DFT results

[r²SCAN] L10 AuCu (space group P4/mmm), (101) surface, 6.6 Å film: mean nearest-neighbor separation = 2.662 Å, z_max − z_min of the slab's atomic positions = 4.496 Å, shortest interatomic distance d_min = 2.652 Å
[HSE] α-quartz GeO2, (10-11) surface, 10.3 Å film: mean nearest-neighbor separation = 1.702 Å, z_max − z_min of the slab's atomic positions = 8.955 Å, shortest interatomic distance d_min = 1.630 Å
[r²SCAN] hexagonal MgRh2 (space group P6_3/mmc), (10-10) surface, 4.4 Å film: mean nearest-neighbor separation = 2.580 Å, z_max − z_min of the slab's atomic positions = 3.022 Å, shortest interatomic distance d_min = 2.394 Å
[r²SCAN] tetragonal Ag2CuPS4 (space group I-4), (100) surface, 13.8 Å film: mean nearest-neighbor separation = 2.184 Å, z_max − z_min of the slab's atomic positions = 14.42 Å, shortest interatomic distance d_min = 1.996 Å